crystal, symmetry, system, theory, remark, result
PbSn₃Te₄, Cmmm, "substitutional Bi on the Sn site (BiSn) (site 1 of 2), 1-in-12 replacement", SevenNet-0 (machine-learned potential), -, substitution energy 0.29 eV
half-Heusler MgCuSb (110) surface, -, 8.7 Å thick film, PBEsol, -, work function φ 3.90 eV
Ti₂NiAs, P1̄, "substitutional Pb on the As site (PbAs), 1-in-8 replacement", r²SCAN, -, D(E) averaged from about 0.4 eV below to about 0.4 eV above E_F 0.813 states/eV per atom
TaMoIr₂Co₄, Amm2, "neutral missing Ta atom (VTa), 32 atoms per supercell", PBEsol, "doubtful: the cells may be in different spin or electronic states, so their differences needn't come from the stated change", spin polarisation of the electronic states near the Fermi level -9.36 %; total spin magnetic moment of the cell 3.681 Bohr magnetons
BaTiAs₂O₈, P3̄, "neutral native Ti interstitial (Tiᵢ), 36-atom simulation cell, with respect to the elemental phases", r²SCAN+D3(BJ), -, energy of formation -2.41 eV
TiVCrMn (110) surface, P4mm, 10.2 Å thick film, r²SCAN, "doubtful: the cells may be in different spin or electronic states, so their differences needn't come from the stated change", D(E) averaged from about 0.2 eV below to about 0.2 eV above E_F 1.216 states/eV per atom
KCuO₂ (100) surface, Cmcm, 6.7 Å thick film, r²SCAN+D3(BJ)-ATM, -, electron affinity χ 3.63 eV
ThRh₂B₂C, I4/mmm, "substitutional N on the B site (NB), 1-in-10 replacement", r²SCAN, -, D(E) averaged from about 0.4 eV below to about 0.4 eV above E_F 0.251 states/eV per atom
In₃Ga₂AsNSb₃, P1, -, SevenNet-l3i5+D3(BJ) (machine-learned potential), -, ΔE_f 0.00 eV per atom
MgPd₆Ag₅ (010) surface, Cmmm, 12.0 Å thick film, r²SCAN, -, work function φ 4.70 eV
YCuSe2, P3m1, -, MACE-MPA-0 (machine-learned potential), -, atomic volume 23.7 Å^3/atom
In3AlAs3Sb, Pm, "neutral As-on-Al antisite, 32-atom cell", HSE06, -, calculated max. energy gap near E_F 0.837 eV; calculated electronic gap between occupied and empty levels 0.837 eV
BeCu₂Br₄ (100) surface, I4̄2m, 5.6 Å thick film, PET-MAD-S 1.6 (machine-learned potential), -, surface energy σ 0.16 J m-2
Mg2HgZn2Se5, I-4m2, "(100) surface, 6.2 Å film", r²SCAN+SOC, doubtful: it includes the strain energy of another functional's geometry, surface energy σ 0.44 J m-2
Y₂Ni₄ZnGe₃, C222, "substitutional Cu on the Ni site (CuNi) (site 2 of 3), 1-in-12 replacement", HSE06, -, substitution energy 0.37 eV
La₂BiTe (112̄0) surface, R3̄m, 4.6 Å thick film, r²SCAN, -, average distance from each atom to its closest neighbor 3.133 Å; slab thickness between the outermost nuclei 2.781 Å; minimum nearest-neighbour distance 3.126 Å